formula, space group, case, functional, remark, result
hcp Ir, P6_3/mmc, "substitutional manganese impurity, Mn doping level: 2.78%", PBE, -, DOS within ~0.4 eV of EF 1.192 states/eV per atom; spin polarization around the Fermi energy 3.66 %; total spin moment per cell 2.241 Bohr magnetons; highest spin magnetic moment among all atomic sites 2.876 Bohr magnetons
L12 CoPd3, -, -, AM05, doubtful, mean carrier speed at the Fermi energy 2.117 10⁵ m/s
Pb2SnSeTe2, P-3m1, "(10-10) surface, 11.8 Å film", HSE06, -, E_vac − E_VBM 4.74 eV
SnGeRhVTe6, -, free-standing 2D crystal, PBE, doubtful: the cell and its end members may not have kept one structure, ΔE_mix vs. isostructural 2D Ge2RhVTe6 and 2D Sn2RhVTe6 3.146 meV atom⁻¹
AlIn3Sb3As, R3m, -, revPBE+D3(BJ), doubtful: it includes the strain energy of another functional's geometry, E_f -0.02 eV per atom
rocksalt ZrN, -, "nitrogen-site boron, substitution level 1/27", PBEsol, -, DOS within ~0.4 eV of EF 0.296 states/eV per atom
Al2SeS, -, sheet, revPBE+D3(BJ), doubtful, E_vac − E_VBM 6.04 eV
Li2Pd2PtSN8, C2/m, -, PET-MAD-S 1.6 (machine-learned potential), -, E_f 0.78 eV per atom
(11-20) FePtNi surface, P3m1, film 6.7 angstroms in thickness, LDA, -, E_vac − EF 4.61 eV
WMoO6, Pmc21, "sheet, 2 layers", RPBE, -, calculated lowest direct bandgap 1.694 eV
RbCuBr3, Pbcn, "(010) surface, 18.3 Å film", r2SCAN, not the ground state, E_vac − E_VBM 5.35 eV
(11-20) HfMoN2 surface, P-6m2, film 5.9 angstroms in thickness, PBE, -, mean nearest-neighbour distance 2.093 Å; slab thickness between the outermost nuclei 4.583 Å; minimum nearest-neighbour distance 2.014 Å
Zr2GeSiO8, I-4, "neutral vacancy on the oxygen sublattice (next to 1 Ge), pure-element reservoirs, 24-atom supercell", r2SCAN, doubtful: it includes the strain energy of another functional's geometry, E_f 4.28 eV
(11-20) θ-TaN surface, -, film 7.4 angstroms in thickness, WC, -, DOS within ~0.2 eV of EF 0.533 states/eV per atom
BaSrRuSnO6, I-4, -, PBE, -, DOS within ~0.4 eV of EF 0.344 states/eV per atom; spin polarization around the Fermi energy -80.85 %; highest spin magnetic moment among all atomic sites 1.391 Bohr magnetons
YNbO4, P2/c, "niobium-site tungsten, substitution level 1/4", PBEsol, -, total spin moment per cell 1 Bohr magnetons; highest spin magnetic moment among all atomic sites 0.587 Bohr magnetons